First-principles data

With HSE06 hybrid DFT, we obtain for the neutral sulfur vacancy in nickel lead sulfide (Ni₃Pb₂S₂) (space group R3̄m) (28-atom cell) a calculated highest occupied to lowest unoccupied eigenvalue gap of 0.000 eV.
Calculations on an indium dopant on a zinc site in mercury zinc selenide (HgZnSe₂) (space group I4̄2d) (1 in 8) with AM05 yield a calculated highest occupied to lowest unoccupied eigenvalue gap of 0.000 eV.
Calculations on Pt substituting for Ge in Cu2ZnGeTe4 (space group I-42m) (1 in 4) with HSE06 hybrid DFT yield a calculated highest occupied to lowest unoccupied eigenvalue gap of 0.000 eV.
With DD-r2SCANH, we obtain for Ti substituting for V in Rb2LiVS4 (space group Fddd) (1 in 4) a calculated highest occupied to lowest unoccupied eigenvalue gap of 0.000 eV.
With rev-vdW-DF2, we obtain for a neutral Sb vacancy in Bi2Sb2Te3 (space group R-3m) (28-atom cell) a calculated highest occupied to lowest unoccupied eigenvalue gap of 0.000 eV.
Calculations on Hg₅SeTe₅Zn (space group P1) with optB88-vdW yield a calculated highest occupied to lowest unoccupied eigenvalue gap of 0.000 eV.
With r2SCAN meta-GGA, we obtain for a gold dopant on a silicon site in FeSi-type RuSi (space group P2₁3) (1 in 16) a calculated highest occupied to lowest unoccupied eigenvalue gap of 0.000 eV.
Calculations on a copper dopant on a zinc site in intermetallic ZrZn (space group Pm3̄m) (1 in 16) with HSE06 hybrid DFT yield a calculated highest occupied to lowest unoccupied eigenvalue gap of 0.000 eV.
With HSE06 hybrid DFT, we obtain for a neutral Ta vacancy in InTaO4 (space group Cmmm) (24-atom cell) (remark: doubtful: the run may have ended in a false, metastable or unconverged electronic or spin state) a calculated highest occupied to lowest unoccupied eigenvalue gap of 0.000 eV.
With rVV10, we obtain for an iodine dopant on a selenium site (next to 1 Pt and 2 Ti) in PtS₂Se₂Ti (space group Pm) (1 in 8) a calculated highest occupied to lowest unoccupied eigenvalue gap of 0.000 eV.
Calculations on an antimony dopant on a titanium site in tetragonal O₃PbTi (1 in 8) with DD-RSH-CAM yield a calculated highest occupied to lowest unoccupied eigenvalue gap of 1.686 eV.
With HSE06 hybrid DFT, we obtain for a tungsten dopant on a cobalt site in B20 CoSi (space group P2₁3) (1 in 16) a calculated highest occupied to lowest unoccupied eigenvalue gap of 0.000 eV.
With r2SCAN meta-GGA, we obtain for a phosphorus dopant on a tin site (next to 2 Ge and 2 Si) in GeSi₉Sn₂ (space group P1) (1 in 4) a calculated highest occupied to lowest unoccupied eigenvalue gap of 0.000 eV.
With DFT-LDA, we obtain for a chlorine dopant on a tellurium site in Pb₂Se₂SnTe (space group P3̄m1) (1 in 4) a calculated highest occupied to lowest unoccupied eigenvalue gap of 0.000 eV.
Calculations on a fluorine dopant on an oxygen site (site 2 of 2) in indium chromium aluminum oxide (In₂CrAlO₆) (space group R3) (16.7% F) with HISS yield a calculated highest occupied to lowest unoccupied eigenvalue gap of 2.434 eV, a net spin magnetic moment per cell of 4 μ_B and a maximum local spin moment of 3.313 μ_B.
With DFT-LDA, we obtain for a neutral interstitial hydrogen atom in Hg₃S₄Se₂Zn₃ (space group Pmm2) (24-atom cell) a calculated highest occupied to lowest unoccupied eigenvalue gap of 0.000 eV.
With HSE06 hybrid DFT, we obtain for a chromium dopant on a silicon site in akimotoite (MgO₃Si) (1 in 8) a calculated highest occupied to lowest unoccupied eigenvalue gap of 2.663 eV, a net spin magnetic moment per cell of 2 μ_B and a maximum local spin moment of 1.999 μ_B.
With HSE06 hybrid DFT, we obtain for a molybdenum dopant on a cadmium site in cinnabar-type CdTe (1 in 12) a calculated highest occupied to lowest unoccupied eigenvalue gap of 0.373 eV, a net spin magnetic moment per cell of 2.004 μ_B and a maximum local spin moment of 1.890 μ_B.
With r2SCAN meta-GGA, we obtain for neutral phosphorus on the gallium site in Al₃As₃GaP (space group P3m1) (32-atom cell) a calculated highest occupied to lowest unoccupied eigenvalue gap of 0.124 eV.
Calculations on a lead dopant on a silicon site (site 5 of 5) in GeSi₅Sn₄ (space group C2) (1 in 15) with DFT (PBEsol) (remark: doubtful: the k-points may have missed a band edge, or a crossing of bands) yield a calculated highest occupied to lowest unoccupied eigenvalue gap of 0.059 eV.
Calculations on In8P5Sb3 (space group Pm) with HSE06 hybrid DFT yield a calculated highest occupied to lowest unoccupied eigenvalue gap of 0.054 eV.
With DFT (PBEsol), we obtain for neutral antimony on the gallium site (site 5 of 5) in AsGa₅InSb₅ (space group P3m1) (36-atom cell) a calculated highest occupied to lowest unoccupied eigenvalue gap of 0.000 eV.
With optPBE-vdW, we obtain for Ge substituting for P in KNbP2O8 (space group C2/c) (1 in 8) a calculated highest occupied to lowest unoccupied eigenvalue gap of 0.714 eV.
Calculations on the neutral antimony vacancy (site 2 of 4) in AsIn₅Sb₄ (space group Cm) (30-atom cell) with DFT (PBEsol) yield a calculated highest occupied to lowest unoccupied eigenvalue gap of 0.000 eV.
Calculations on AsGeW (space group C2/m) with HSE06 hybrid DFT yield a calculated highest occupied to lowest unoccupied eigenvalue gap of 0.000 eV.
With DSH, we obtain for a germanium dopant on a tungsten site in tungsten oxide (WO₃) (space group P4̄2₁m) (1 in 8) a calculated highest occupied to lowest unoccupied eigenvalue gap of 1.099 eV, a net spin magnetic moment per cell of 2 μ_B and a maximum local spin moment of 1.369 μ_B.
With DFT (PBEsol), we obtain for an antimony dopant on a selenium site in copper zinc tin selenide (Cu₂ZnSnSe₄) (space group I4̄2m) (1 in 16) a calculated highest occupied to lowest unoccupied eigenvalue gap of 0.000 eV.
Calculations on the neutral titanium vacancy (site 3 of 3) in magnesium hafnium titanium oxide (Mg₂HfTi₃O₁₀) (space group Cm) (48-atom cell) with r2SCAN+D3(BJ)-ATM yield a calculated highest occupied to lowest unoccupied eigenvalue gap of 0.903 eV.
With OFR2, we obtain for In4Al4As5Sb3 (space group Cm) a calculated highest occupied to lowest unoccupied eigenvalue gap of 0.200 eV.
Calculations on a nickel dopant on a titanium site in n = 2 Ruddlesden–Popper O₇Sr₃Ti₂ (1 in 4) with HSE06 hybrid DFT yield a calculated highest occupied to lowest unoccupied eigenvalue gap of 1.631 eV.
Calculations on the neutral oxygen vacancy (site 2 of 5) in CrO₅P (space group Cc) (28-atom cell) with GW (G0W0 from r2SCAN) yield a calculated highest occupied to lowest unoccupied eigenvalue gap of 1.671 eV.
With HSE06 hybrid DFT, we obtain for a nitrogen dopant on a germanium site (next to 1 Ge, 1 Si and 2 Sn) in Ge₂Si₃Sn (space group Cm) (1 in 12) a calculated highest occupied to lowest unoccupied eigenvalue gap of 0.000 eV.